Q: What does PBE0 give for Hg3S2Se in Cm?
A: The theoretical largest gap near EF is 1.033 eV and the theoretical energy gap between occupied and unoccupied states is 1.033 eV.

Q: What does HSE06 hybrid DFT give for a neutral Sn vacancy (site 1 of 3) in SnGeTe2 in C2 (36-atom cell)?
A: The theoretical largest gap near EF is 0.573 eV and the theoretical energy gap between occupied and unoccupied states is 0.000 eV.

Q: What does HSE06 hybrid DFT give for a neutral Te vacancy (next to 3 Ba, 2 Ca and 1 Sn) in Ba2CaSnTe4 in P2/m (32-atom cell)?
A: The theoretical largest gap near EF is 1.127 eV and the theoretical energy gap between occupied and unoccupied states is 0.824 eV.

Task: estimate the DFT (PBEsol) result for substitutional tellurium on the arsenic site (site 1 of 2) in Ga5As3Se3 in Pmm2 (1 in 12).
Answer: theoretical largest gap near EF 0.233 eV and theoretical energy gap between occupied and unoccupied states 0.000 eV
In experiments on undoped Ga2.5As1.5Se1.5 (alloy, sphalerite, F-43m), the band gap is 1.6 eV (conductivity and Hall vs temperature).